First-principles data

* 4H-carborundum, Be-Sc pair (Be_Si–Sc_Si), 4H polytype, charge -2, spin 1/2, on the hexagonal site of Si and the quasi-cubic site of Si, about Cs symmetry, nucleus: C with 3 Si at 1.84 Å and 1 Be at 1.87 Å, 2.93 Å from the atom with the most spin, mean of 2 alike: DD-PBE0 on HSE06 geometries A_iso(¹³C) 14.2 MHz, ¹³C anisotropic hyperfine parameter b (A∥ = a + 2b) 3.97 MHz, atomic spin population (Voronoi partitioning) 0.037 electrons